Relaxed structures from a DFT study of SiH3N(CH3)2 adsorbed on Si-terminated MnP-type RhSi(011) (axes b < a < c) precovered with 7.6 Cl per nm²

They can include metastable forms and reference structures, such as a clean host or a free molecule. Learned potentials proposed many of the starting structures, and made any amorphous part.

A slab (C2Cl12H9NRh48Si49), relaxed in rev-vdW-DF2 with the first 48 atoms held:
121
Lattice="13.2151 0 0 -5.5688 11.9845 0 0 0 27.5" pbc="T T F"
Si 12.645 1.027 6
Si 5.431 1.414 6
Si 7.949 4.023 6
Si 0.735 4.41 6
Si 3.253 7.019 6
Si 9.255 7.406 6
Si -1.443 10.016 6
Si 4.559 10.403 6
Rh 10.353 0.718 6.726
Rh 1.421 2.201 6.726
Rh 5.657 3.714 6.726
Rh 9.94 5.197 6.726
Rh 0.961 6.71 6.726
Rh 5.244 8.194 6.726
Rh -3.735 9.707 6.726
Rh 0.548 11.19 6.726
Rh 3.475 0.243 6.992
Rh 7.711 1.756 6.992
Rh -1.221 3.239 6.992
Rh 3.015 4.752 6.992
Rh 7.298 6.235 6.992
Rh -1.681 7.748 6.992
Rh 2.602 9.231 6.992
Rh 6.838 10.744 6.992
Si 3.701 2.543 7.718
Si 9.702 2.93 7.718
Si -0.995 5.539 7.718
Si 5.006 5.926 7.718
Si 7.524 8.535 7.718
Si 0.31 8.922 7.718
Si 2.828 11.531 7.718
Si -4.386 11.918 7.718
Si 0.161 2.173 8.795
Si 6.162 2.559 8.795
Si 8.68 5.169 8.795
Si 1.466 5.556 8.795
Si 3.984 8.165 8.795
Si -3.23 8.552 8.795
Si -0.712 11.161 8.795
Si 5.289 11.548 8.795
Rh 6.848 0.35 9.521
Rh 11.084 1.863 9.521
Rh 2.152 3.346 9.521
Rh 6.388 4.859 9.521
Rh -2.544 6.343 9.521
Rh 1.692 7.856 9.521
Rh 5.975 9.339 9.521
Rh -3.004 10.852 9.521
Rh 3.365 10.39 9.709
Rh 7.576 11.936 9.736
Rh 4.224 1.391 9.75
Rh 8.454 2.96 9.751
Rh -0.464 4.404 9.785
Rh 3.755 5.934 9.798
Rh 8.048 7.392 9.81
Rh -0.95 8.926 9.789
Si 9.092 0.728 10.474
Si 1.946 1.075 10.486
Si 4.401 3.719 10.504
Si 10.47 4.069 10.514
Si -0.289 6.722 10.519
Si 8.225 9.714 10.487
Si 1.09 10.081 10.459
Si 5.755 7.079 10.59
Si 5.675 0.445 11.637
Si 11.614 0.758 11.637
Si 0.95 3.401 11.585
Si 9.47 6.406 11.616
Si 2.269 6.836 11.626
Si -2.475 9.766 11.6
Si 6.945 3.811 11.658
Si 4.752 9.383 11.668
Rh 3.347 0.105 12.247
Rh 7.685 1.58 12.201
Rh 2.418 9.168 12.183
Rh 6.816 10.545 12.187
Rh -1.349 3.079 12.279
Rh 2.92 4.552 12.311
Rh -1.749 7.559 12.335
Rh 4.983 2.622 12.436
Rh 7.173 6.146 12.419
Rh -0.222 10.126 12.421
Rh 4.114 11.6 12.423
Rh 0.691 1.141 12.465
Rh 9.22 4.14 12.498
Rh 0.328 5.606 12.473
Rh 8.831 8.622 12.538
Rh 4.47 7.094 12.703
Si 9.784 1.911 13.319
Si 2.749 2.228 13.291
Si 5.189 4.861 13.346
Si -1.901 5.23 13.334
Si 0.52 7.994 13.281
Si 6.511 8.43 13.301
Si -4.3 10.963 13.314
Si 1.85 11.307 13.258
H 3.454 6.698 13.975
Cl -1.304 11.144 14.332
Cl -0.494 2.076 14.377
Cl 1.673 4.924 14.411
Cl -2.976 7.995 14.433
Cl 8.153 5.146 14.457
H 5.092 10.642 14.806
Si 4.21 7.901 14.971
N 5.921 8.691 15.119
H 3.325 9.074 15.105
Cl 1.801 11.407 15.337
Cl 9.714 1.883 15.396
Cl 2.879 2.09 15.352
Cl 5.201 4.531 15.408
Cl -1.811 5.138 15.402
Cl 0.636 7.968 15.36
Cl -4.248 11.002 15.408
C 5.694 10.108 15.556
H 6.651 10.623 15.679
H 6.901 6.932 15.834
C 6.805 7.99 16.104
H 7.797 8.461 16.098
H 4.147 7.055 16.194
H 5.143 10.097 16.509
H 6.359 8.069 17.106

A slab (C2Cl12H9NRh48Si49), relaxed in rev-vdW-DF2 with the first 48 atoms held:
121
Lattice="13.2151 0 0 -5.5688 11.9845 0 0 0 27.5" pbc="T T F"
Si 12.645 1.027 6
Si 5.431 1.414 6
Si 7.949 4.023 6
Si 0.735 4.41 6
Si 3.253 7.019 6
Si 9.255 7.406 6
Si -1.443 10.016 6
Si 4.559 10.403 6
Rh 10.353 0.718 6.726
Rh 1.421 2.201 6.726
Rh 5.657 3.714 6.726
Rh 9.94 5.197 6.726
Rh 0.961 6.71 6.726
Rh 5.244 8.194 6.726
Rh -3.735 9.707 6.726
Rh 0.548 11.19 6.726
Rh 3.475 0.243 6.992
Rh 7.711 1.756 6.992
Rh -1.221 3.239 6.992
Rh 3.015 4.752 6.992
Rh 7.298 6.235 6.992
Rh -1.681 7.748 6.992
Rh 2.602 9.231 6.992
Rh 6.838 10.744 6.992
Si 3.701 2.543 7.718
Si 9.702 2.93 7.718
Si -0.995 5.539 7.718
Si 5.006 5.926 7.718
Si 7.524 8.535 7.718
Si 0.31 8.922 7.718
Si 2.828 11.531 7.718
Si -4.386 11.918 7.718
Si 0.161 2.173 8.795
Si 6.162 2.559 8.795
Si 8.68 5.169 8.795
Si 1.466 5.556 8.795
Si 3.984 8.165 8.795
Si -3.23 8.552 8.795
Si -0.712 11.161 8.795
Si 5.289 11.548 8.795
Rh 6.848 0.35 9.521
Rh 11.084 1.863 9.521
Rh 2.152 3.346 9.521
Rh 6.388 4.859 9.521
Rh -2.544 6.343 9.521
Rh 1.692 7.856 9.521
Rh 5.975 9.339 9.521
Rh -3.004 10.852 9.521
Rh 3.362 10.386 9.703
Rh 7.581 11.933 9.741
Rh 4.231 1.403 9.779
Rh 8.441 2.922 9.758
Rh -0.462 4.399 9.787
Rh 3.753 5.935 9.806
Rh 8.065 7.401 9.752
Rh -0.948 8.924 9.785
Si 9.111 0.709 10.481
Si 1.951 1.067 10.504
Si 4.418 3.731 10.511
Si 10.468 4.056 10.517
Si -0.288 6.713 10.522
Si 5.778 7.078 10.534
Si 8.233 9.704 10.481
Si 1.089 10.067 10.452
Si 5.642 0.393 11.577
Si 11.641 0.754 11.632
Si 0.981 3.395 11.599
Si 6.994 3.876 11.647
Si 2.259 6.794 11.622
Si -2.469 9.771 11.601
Si 9.445 6.388 11.663
Si 4.759 9.372 11.665
Rh 2.426 9.123 12.149
Rh 7.637 1.588 12.24
Rh 6.817 10.538 12.185
Rh 3.348 0.08 12.288
Rh -1.331 3.068 12.297
Rh 2.951 4.534 12.336
Rh 7.125 6.208 12.294
Rh -1.74 7.565 12.314
Rh 5.018 2.589 12.449
Rh 4.11 11.589 12.431
Rh 0.717 1.142 12.488
Rh 9.251 4.129 12.475
Rh 0.325 5.583 12.486
Rh 8.832 8.621 12.533
Rh -0.181 10.135 12.453
Rh 4.465 7.08 12.673
Si 9.844 1.889 13.276
Si 2.803 2.225 13.339
Si 5.307 4.904 13.328
Si -1.938 5.227 13.324
Si 0.522 7.966 13.285
Si 6.529 8.395 13.281
Si -4.297 10.95 13.328
Si 1.896 11.182 13.292
H 3.419 6.681 13.905
Cl 6.396 1.854 14.323
Cl -0.483 2.075 14.395
Cl 1.678 4.92 14.429
Cl -2.985 7.969 14.421
Cl -1.302 11.085 14.371
H 5.13 10.564 14.869
Si 4.256 7.827 14.952
N 5.972 8.609 15.11
H 3.387 9.004 15.111
Cl 9.676 1.945 15.349
Cl 2.896 2.138 15.407
Cl 5.542 4.704 15.398
Cl -1.964 5.121 15.397
Cl 0.622 7.923 15.363
Cl -4.244 11.009 15.423
Cl 2.019 11.124 15.371
C 5.737 10.008 15.597
H 7.111 6.888 15.661
H 6.692 10.522 15.734
C 6.905 7.896 16.039
H 7.844 8.463 16.102
H 4.164 6.956 16.152
H 5.192 9.964 16.553
H 6.442 7.823 17.034

A slab (C2Cl12H9NRh48Si49), relaxed in rev-vdW-DF2 with the first 48 atoms held:
121
Lattice="13.2151 0 0 -5.5688 11.9845 0 0 0 27.5" pbc="T T F"
Si 12.645 1.027 6
Si 5.431 1.414 6
Si 7.949 4.023 6
Si 0.735 4.41 6
Si 3.253 7.019 6
Si 9.255 7.406 6
Si -1.443 10.016 6
Si 4.559 10.403 6
Rh 10.353 0.718 6.726
Rh 1.421 2.201 6.726
Rh 5.657 3.714 6.726
Rh 9.94 5.197 6.726
Rh 0.961 6.71 6.726
Rh 5.244 8.194 6.726
Rh -3.735 9.707 6.726
Rh 0.548 11.19 6.726
Rh 3.475 0.243 6.992
Rh 7.711 1.756 6.992
Rh -1.221 3.239 6.992
Rh 3.015 4.752 6.992
Rh 7.298 6.235 6.992
Rh -1.681 7.748 6.992
Rh 2.602 9.231 6.992
Rh 6.838 10.744 6.992
Si 3.701 2.543 7.718
Si 9.702 2.93 7.718
Si -0.995 5.539 7.718
Si 5.006 5.926 7.718
Si 7.524 8.535 7.718
Si 0.31 8.922 7.718
Si 2.828 11.531 7.718
Si -4.386 11.918 7.718
Si 0.161 2.173 8.795
Si 6.162 2.559 8.795
Si 8.68 5.169 8.795
Si 1.466 5.556 8.795
Si 3.984 8.165 8.795
Si -3.23 8.552 8.795
Si -0.712 11.161 8.795
Si 5.289 11.548 8.795
Rh 6.848 0.35 9.521
Rh 11.084 1.863 9.521
Rh 2.152 3.346 9.521
Rh 6.388 4.859 9.521
Rh -2.544 6.343 9.521
Rh 1.692 7.856 9.521
Rh 5.975 9.339 9.521
Rh -3.004 10.852 9.521
Rh -0.944 8.941 9.734
Rh 4.229 1.408 9.786
Rh 8.44 2.927 9.753
Rh -0.459 4.403 9.801
Rh 3.754 5.946 9.791
Rh 8.057 7.388 9.756
Rh 3.331 10.361 9.788
Rh 7.581 11.939 9.754
Si 9.093 0.723 10.496
Si 1.942 1.071 10.512
Si 4.403 3.745 10.499
Si 10.468 4.071 10.516
Si -0.278 6.732 10.487
Si 8.226 9.718 10.503
Si 1.07 10.043 10.518
Si 5.783 7.09 10.554
Si 5.631 0.409 11.572
Si 11.632 0.791 11.643
Si 0.974 3.407 11.613
Si 6.985 3.905 11.63
Si 2.256 6.846 11.629
Si 4.761 9.438 11.61
Si -2.495 9.732 11.637
Si 9.477 6.441 11.661
Rh -1.677 7.566 12.196
Rh 6.777 10.56 12.219
Rh 3.335 0.07 12.271
Rh 7.626 1.638 12.259
Rh -1.333 3.112 12.33
Rh 2.953 4.577 12.324
Rh 7.152 6.177 12.346
Rh 4.995 2.604 12.439
Rh 9.236 4.151 12.45
Rh 0.703 1.139 12.508
Rh 0.328 5.612 12.488
Rh 8.799 8.647 12.48
Rh 2.514 9.145 12.55
Rh -0.158 10.157 12.49
Rh 4.089 11.656 12.467
Rh 4.521 7.117 12.621
Si 9.843 1.957 13.281
Si 2.788 2.233 13.322
Si 5.267 4.906 13.308
Si -1.988 5.365 13.28
Si 0.387 7.955 13.345
Si 1.807 11.378 13.333
Si -4.322 10.918 13.352
Si 6.407 8.521 13.456
H 2.668 9.545 14.141
H 3.981 6.649 14.197
Cl 6.368 1.978 14.343
Cl -0.477 2.133 14.42
Cl 1.721 5.035 14.426
Cl -1.434 11.053 14.383
Si 3.714 8.257 14.531
H 5.022 11.049 14.492
Cl 7.979 7.36 14.634
N 5.331 9.014 15.095
Cl -2.3 5.483 15.333
Cl 9.671 2.03 15.359
Cl 2.849 2.154 15.391
Cl 5.46 4.812 15.402
Cl 0.293 7.953 15.425
C 5.255 10.473 15.404
Cl -4.418 10.851 15.449
Cl 1.805 11.29 15.457
H 3.025 8.021 15.826
H 6.225 10.818 15.783
H 4.461 10.652 16.144
H 5.721 7.234 16.234
C 5.705 8.322 16.372
H 6.697 8.669 16.689
H 4.961 8.581 17.14

A slab (C2Cl12H9NRh48Si49), relaxed in rev-vdW-DF2 with the first 48 atoms held:
121
Lattice="13.2151 0 0 -5.5688 11.9845 0 0 0 27.5" pbc="T T F"
Si 12.645 1.027 6
Si 5.431 1.414 6
Si 7.949 4.023 6
Si 0.735 4.41 6
Si 3.253 7.019 6
Si 9.255 7.406 6
Si -1.443 10.016 6
Si 4.559 10.403 6
Rh 10.353 0.718 6.726
Rh 1.421 2.201 6.726
Rh 5.657 3.714 6.726
Rh 9.94 5.197 6.726
Rh 0.961 6.71 6.726
Rh 5.244 8.194 6.726
Rh -3.735 9.707 6.726
Rh 0.548 11.19 6.726
Rh 3.475 0.243 6.992
Rh 7.711 1.756 6.992
Rh -1.221 3.239 6.992
Rh 3.015 4.752 6.992
Rh 7.298 6.235 6.992
Rh -1.681 7.748 6.992
Rh 2.602 9.231 6.992
Rh 6.838 10.744 6.992
Si 3.701 2.543 7.718
Si 9.702 2.93 7.718
Si -0.995 5.539 7.718
Si 5.006 5.926 7.718
Si 7.524 8.535 7.718
Si 0.31 8.922 7.718
Si 2.828 11.531 7.718
Si -4.386 11.918 7.718
Si 0.161 2.173 8.795
Si 6.162 2.559 8.795
Si 8.68 5.169 8.795
Si 1.466 5.556 8.795
Si 3.984 8.165 8.795
Si -3.23 8.552 8.795
Si -0.712 11.161 8.795
Si 5.289 11.548 8.795
Rh 6.848 0.35 9.521
Rh 11.084 1.863 9.521
Rh 2.152 3.346 9.521
Rh 6.388 4.859 9.521
Rh -2.544 6.343 9.521
Rh 1.692 7.856 9.521
Rh 5.975 9.339 9.521
Rh -3.004 10.852 9.521
Rh -0.448 4.41 9.734
Rh 3.361 10.387 9.703
Rh 7.571 11.919 9.713
Rh 4.237 1.408 9.791
Rh 8.448 2.942 9.803
Rh 3.757 5.932 9.785
Rh 8.049 7.387 9.815
Rh -0.946 8.926 9.794
Si 9.117 0.716 10.496
Si 1.943 1.06 10.501
Si 4.41 3.727 10.512
Si 10.484 4.072 10.479
Si -0.282 6.71 10.511
Si 8.237 9.709 10.478
Si 1.091 10.07 10.457
Si 5.76 7.073 10.59
Si 5.676 0.411 11.598
Si 0.934 3.367 11.633
Si 6.955 3.844 11.617
Si 9.473 6.395 11.622
Si 2.268 6.808 11.616
Si -2.454 9.77 11.604
Si 11.659 0.795 11.691
Si 4.758 9.38 11.658
Rh -1.384 3.137 12.176
Rh 2.428 9.133 12.157
Rh 6.822 10.553 12.166
Rh 3.362 0.079 12.298
Rh 7.652 1.591 12.323
Rh 2.939 4.543 12.285
Rh -1.741 7.556 12.325
Rh 7.166 6.14 12.442
Rh 4.118 11.58 12.418
Rh 0.721 1.129 12.452
Rh 5.012 2.6 12.48
Rh 9.224 4.144 12.496
Rh 0.332 5.588 12.462
Rh 8.833 8.608 12.53
Rh -0.176 10.134 12.457
Rh 4.476 7.104 12.682
Si 9.964 1.918 13.265
Si 2.749 2.218 13.324
Si -1.878 5.184 13.34
Si 0.528 7.965 13.277
Si 6.522 8.427 13.298
Si -4.28 10.936 13.289
Si 1.907 11.215 13.288
Si 5.163 4.892 13.366
H 3.469 6.728 13.984
Cl 6.43 1.97 14.387
Cl 1.679 4.908 14.393
Cl -2.97 7.966 14.427
Cl -1.285 11.113 14.374
Cl 8.149 5.088 14.464
H 5.186 10.649 14.825
Si 4.202 7.925 14.959
H 3.37 9.134 14.993
N 5.936 8.663 15.119
Cl 10.251 1.698 15.316
Cl 2.742 2.108 15.393
Cl 5.096 4.712 15.449
Cl -1.782 5.093 15.407
Cl 0.663 7.929 15.356
Cl -4.281 11.03 15.381
Cl 2.006 11.198 15.371
C 5.717 10.07 15.592
H 6.9 6.884 15.807
H 6.677 10.547 15.801
C 6.812 7.937 16.093
H 7.807 8.402 16.098
H 4.065 7.165 16.229
H 5.102 10.043 16.506
H 6.363 8.004 17.095

A slab (C2Cl12H9NRh48Si49), relaxed in rev-vdW-DF2 with the first 48 atoms held:
121
Lattice="13.2151 0 0 -5.5688 11.9845 0 0 0 27.5" pbc="T T F"
Si 12.645 1.027 6
Si 5.431 1.414 6
Si 7.949 4.023 6
Si 0.735 4.41 6
Si 3.253 7.019 6
Si 9.255 7.406 6
Si -1.443 10.016 6
Si 4.559 10.403 6
Rh 10.353 0.718 6.726
Rh 1.421 2.201 6.726
Rh 5.657 3.714 6.726
Rh 9.94 5.197 6.726
Rh 0.961 6.71 6.726
Rh 5.244 8.194 6.726
Rh -3.735 9.707 6.726
Rh 0.548 11.19 6.726
Rh 3.475 0.243 6.992
Rh 7.711 1.756 6.992
Rh -1.221 3.239 6.992
Rh 3.015 4.752 6.992
Rh 7.298 6.235 6.992
Rh -1.681 7.748 6.992
Rh 2.602 9.231 6.992
Rh 6.838 10.744 6.992
Si 3.701 2.543 7.718
Si 9.702 2.93 7.718
Si -0.995 5.539 7.718
Si 5.006 5.926 7.718
Si 7.524 8.535 7.718
Si 0.31 8.922 7.718
Si 2.828 11.531 7.718
Si -4.386 11.918 7.718
Si 0.161 2.173 8.795
Si 6.162 2.559 8.795
Si 8.68 5.169 8.795
Si 1.466 5.556 8.795
Si 3.984 8.165 8.795
Si -3.23 8.552 8.795
Si -0.712 11.161 8.795
Si 5.289 11.548 8.795
Rh 6.848 0.35 9.521
Rh 11.084 1.863 9.521
Rh 2.152 3.346 9.521
Rh 6.388 4.859 9.521
Rh -2.544 6.343 9.521
Rh 1.692 7.856 9.521
Rh 5.975 9.339 9.521
Rh -3.004 10.852 9.521
Rh 8.443 2.938 9.714
Rh 8.06 7.401 9.712
Rh -0.938 8.942 9.735
Rh 4.221 1.39 9.755
Rh -0.465 4.401 9.818
Rh 3.744 5.933 9.8
Rh 3.365 10.397 9.79
Rh 7.575 11.924 9.806
Si 9.111 0.741 10.465
Si 1.949 1.079 10.518
Si 4.404 3.718 10.512
Si 10.466 4.061 10.515
Si -0.287 6.721 10.499
Si 5.781 7.071 10.46
Si 1.075 10.074 10.501
Si 8.237 9.687 10.554
Si 5.667 0.445 11.644
Si 11.646 0.85 11.621
Si 0.952 3.445 11.628
Si 9.447 6.432 11.638
Si 2.218 6.805 11.62
Si 4.78 9.387 11.597
Si -2.482 9.756 11.623
Si 6.957 3.802 11.688
Rh 7.703 1.576 12.171
Rh 7.127 6.153 12.155
Rh -1.705 7.567 12.189
Rh 3.343 0.116 12.267
Rh 2.465 9.114 12.306
Rh 6.751 10.573 12.327
Rh 4.991 2.621 12.438
Rh -1.351 3.138 12.429
Rh 9.213 4.134 12.434
Rh 2.94 4.594 12.358
Rh -0.211 10.133 12.445
Rh 0.697 1.166 12.515
Rh 4.499 7.132 12.466
Rh 4.141 11.598 12.454
Rh 0.291 5.651 12.567
Rh 8.823 8.614 12.579
Si 9.793 1.947 13.301
Si 2.769 2.266 13.303
Si 5.269 4.94 13.272
Si -2.096 5.426 13.264
Si 0.415 7.996 13.329
Si 6.557 8.184 13.333
Si -4.265 10.951 13.337
Si 1.869 11.342 13.279
H 8.92 7.871 14.278
Cl 3.395 8.161 14.37
Cl 5.498 10.976 14.389
Cl -1.333 11.151 14.364
Cl -0.418 2.165 14.476
Cl 1.72 5.02 14.453
H 8.407 5.623 14.736
H -1.935 8.626 14.993
N -2.702 5.904 15.076
Si -3.074 7.732 15.189
Cl 5.564 4.679 15.318
Cl 1.788 11.421 15.345
Cl 9.696 1.874 15.393
Cl 2.964 2.158 15.366
H 9.27 4.19 15.389
C 9.187 5.28 15.432
Cl 0.486 8.087 15.43
Cl 6.503 8.08 15.423
Cl -4.336 10.877 15.43
H -0.696 5.841 15.827
H -1.651 4.34 16.061
C -1.682 5.438 16.079
H 8.912 5.578 16.455
H 9.578 7.811 16.568
H -1.975 5.778 17.085

A slab (C2Cl12H9NRh48Si49), relaxed in rev-vdW-DF2 with the first 48 atoms held:
121
Lattice="13.2151 0 0 -5.5688 11.9845 0 0 0 27.5" pbc="T T F"
Si 12.645 1.027 6
Si 5.431 1.414 6
Si 7.949 4.023 6
Si 0.735 4.41 6
Si 3.253 7.019 6
Si 9.255 7.406 6
Si -1.443 10.016 6
Si 4.559 10.403 6
Rh 10.353 0.718 6.726
Rh 1.421 2.201 6.726
Rh 5.657 3.714 6.726
Rh 9.94 5.197 6.726
Rh 0.961 6.71 6.726
Rh 5.244 8.194 6.726
Rh -3.735 9.707 6.726
Rh 0.548 11.19 6.726
Rh 3.475 0.243 6.992
Rh 7.711 1.756 6.992
Rh -1.221 3.239 6.992
Rh 3.015 4.752 6.992
Rh 7.298 6.235 6.992
Rh -1.681 7.748 6.992
Rh 2.602 9.231 6.992
Rh 6.838 10.744 6.992
Si 3.701 2.543 7.718
Si 9.702 2.93 7.718
Si -0.995 5.539 7.718
Si 5.006 5.926 7.718
Si 7.524 8.535 7.718
Si 0.31 8.922 7.718
Si 2.828 11.531 7.718
Si -4.386 11.918 7.718
Si 0.161 2.173 8.795
Si 6.162 2.559 8.795
Si 8.68 5.169 8.795
Si 1.466 5.556 8.795
Si 3.984 8.165 8.795
Si -3.23 8.552 8.795
Si -0.712 11.161 8.795
Si 5.289 11.548 8.795
Rh 6.848 0.35 9.521
Rh 11.084 1.863 9.521
Rh 2.152 3.346 9.521
Rh 6.388 4.859 9.521
Rh -2.544 6.343 9.521
Rh 1.692 7.856 9.521
Rh 5.975 9.339 9.521
Rh -3.004 10.852 9.521
Rh 4.236 1.4 9.706
Rh 8.44 2.934 9.707
Rh 8.059 7.392 9.706
Rh -0.952 8.926 9.706
Rh -0.459 4.4 9.803
Rh 3.748 5.933 9.802
Rh 3.364 10.393 9.802
Rh 7.571 11.925 9.802
Si 9.116 0.728 10.478
Si 1.95 1.084 10.48
Si 4.414 3.714 10.51
Si 10.464 4.068 10.512
Si -0.275 6.72 10.479
Si 5.774 7.076 10.479
Si 8.235 9.706 10.511
Si 1.071 10.061 10.512
Si 11.656 0.833 11.621
Si 0.974 3.429 11.621
Si 2.261 6.824 11.621
Si 4.799 9.421 11.621
Si 5.652 0.434 11.691
Si 6.969 3.811 11.691
Si 9.474 6.428 11.688
Si -2.422 9.802 11.687
Rh 3.322 0.169 12.159
Rh 7.708 1.585 12.158
Rh 7.144 6.161 12.16
Rh -1.683 7.578 12.158
Rh 5.007 2.627 12.437
Rh -1.338 3.123 12.361
Rh 9.228 4.15 12.438
Rh 2.96 4.596 12.352
Rh 8.829 8.618 12.436
Rh 2.486 9.115 12.353
Rh -0.164 10.14 12.44
Rh 6.783 10.59 12.356
Rh 0.723 1.173 12.524
Rh 0.323 5.641 12.521
Rh 4.543 7.165 12.518
Rh 4.146 11.634 12.518
Si 9.79 1.981 13.311
Si 2.805 2.225 13.312
Si 5.274 4.947 13.282
Si -1.998 5.373 13.279
Si 0.397 7.973 13.32
Si 6.628 8.214 13.319
Si -4.114 10.937 13.272
Si 1.828 11.361 13.282
Cl -0.462 2.144 14.444
Cl 1.706 4.971 14.431
Cl 3.357 8.136 14.431
Cl 5.526 10.972 14.435
Cl 5.601 4.718 15.316
Cl -2.376 5.605 15.305
Cl -3.75 10.675 15.303
Cl 1.482 11.561 15.316
Cl 3.056 2.094 15.367
Cl 9.552 2.157 15.366
Cl 0.184 8.13 15.375
Cl 6.863 8.093 15.375
H 7.233 11.677 17.014
H 11.504 0.894 17.238
H -1.508 3.392 17.271
H 0.896 3.985 17.26
H 1.888 0.267 17.728
C 12.416 0.48 17.685
N 0.197 1.518 17.869
Si -0.191 3.216 17.932
C 1.468 1.049 18.384
H 2.193 1.874 18.439
H 6.582 11.98 18.647
H 1.36 0.614 19.398
H -0.274 3.698 19.352

A slab (C2Cl12H9NRh48Si49), relaxed in rev-vdW-DF2 with the first 48 atoms held:
121
Lattice="13.2151 0 0 -5.5688 11.9845 0 0 0 30" pbc="T T F"
Si 12.645 1.027 6
Si 5.431 1.414 6
Si 7.949 4.023 6
Si 0.735 4.41 6
Si 3.253 7.019 6
Si 9.255 7.406 6
Si -1.443 10.016 6
Si 4.559 10.403 6
Rh 10.353 0.718 6.726
Rh 1.421 2.201 6.726
Rh 5.657 3.714 6.726
Rh 9.94 5.197 6.726
Rh 0.961 6.71 6.726
Rh 5.244 8.194 6.726
Rh -3.735 9.707 6.726
Rh 0.548 11.19 6.726
Rh 3.475 0.243 6.992
Rh 7.711 1.756 6.992
Rh -1.221 3.239 6.992
Rh 3.015 4.752 6.992
Rh 7.298 6.235 6.992
Rh -1.681 7.748 6.992
Rh 2.602 9.231 6.992
Rh 6.838 10.744 6.992
Si 3.701 2.543 7.718
Si 9.702 2.93 7.718
Si -0.995 5.539 7.718
Si 5.006 5.926 7.718
Si 7.524 8.535 7.718
Si 0.31 8.922 7.718
Si 2.828 11.531 7.718
Si -4.386 11.918 7.718
Si 0.161 2.173 8.795
Si 6.162 2.559 8.795
Si 8.68 5.169 8.795
Si 1.466 5.556 8.795
Si 3.984 8.165 8.795
Si -3.23 8.552 8.795
Si -0.712 11.161 8.795
Si 5.289 11.548 8.795
Rh 6.848 0.35 9.521
Rh 11.084 1.863 9.521
Rh 2.152 3.346 9.521
Rh 6.388 4.859 9.521
Rh -2.544 6.343 9.521
Rh 1.692 7.856 9.521
Rh 5.975 9.339 9.521
Rh -3.004 10.852 9.521
Rh 4.238 1.398 9.712
Rh 8.435 2.934 9.702
Rh 8.07 7.408 9.733
Rh -0.954 8.923 9.712
Rh -0.46 4.405 9.786
Rh 3.751 5.933 9.802
Rh 3.361 10.393 9.799
Rh 7.573 11.915 9.798
Si 9.103 0.733 10.46
Si 1.961 1.076 10.455
Si 4.416 3.711 10.503
Si 10.452 4.083 10.492
Si -0.285 6.726 10.479
Si 5.792 7.066 10.483
Si 1.063 10.061 10.507
Si 8.261 9.684 10.578
Si 11.625 0.797 11.596
Si 0.971 3.427 11.598
Si 2.258 6.808 11.611
Si 4.787 9.391 11.609
Si 5.625 0.411 11.695
Si 6.956 3.808 11.689
Si 9.466 6.441 11.735
Si -2.445 9.776 11.701
Rh 7.682 1.569 12.141
Rh 3.29 0.145 12.167
Rh 7.142 6.155 12.199
Rh -1.685 7.546 12.196
Rh -1.357 3.097 12.275
Rh 2.96 4.583 12.342
Rh 2.474 9.101 12.335
Rh 6.759 10.576 12.325
Rh 0.684 1.184 12.441
Rh 4.997 2.611 12.427
Rh 9.212 4.135 12.422
Rh -0.184 10.114 12.435
Rh 0.331 5.614 12.485
Rh 4.53 7.145 12.497
Rh 4.121 11.605 12.48
Rh 8.846 8.628 12.629
Si 9.756 1.959 13.29
Si 2.792 2.213 13.294
Si 5.261 4.93 13.28
Si -1.966 5.29 13.26
Si 0.414 7.949 13.311
Si -4.201 11.017 13.29
Si 1.809 11.344 13.268
Si 6.605 8.199 13.372
Cl -0.501 2.149 14.362
Cl 1.703 4.946 14.413
Cl 3.361 8.132 14.398
Cl 5.478 10.989 14.397
H -3.84 8.477 14.486
Cl 9.538 2.043 15.348
Cl 3.043 2.106 15.35
Cl 5.598 4.69 15.314
Cl -2.066 5.043 15.322
Cl 1.45 11.512 15.305
Cl 0.34 8.009 15.386
Cl 6.529 8.122 15.448
Cl -4.43 11.248 15.355
H -2.166 9.75 15.819
H -2.337 7.279 15.908
Si -3.043 8.561 15.912
H 8.993 6.446 17.179
N -3.968 8.539 17.357
C 8.694 7.276 17.833
H 7.591 7.308 17.865
H -3.81 10.574 17.891
H 7.742 9.915 17.958
C -4.405 9.686 18.132
H 9.058 7.067 18.855
H -4.277 9.468 19.206
